DFT results

According to LAK on r2SCAN geometries, an O atom (bonded to 3 Ga at 1.78 to 1.96 Å) in amorphous InGaZnO4 generated with a cooling rate of 270 K/ps (defect-free, quenched sample 7) (remark: such values missed their lab check; a learned potential made the glass) has a ¹⁷O C_Q of 4.39 MHz.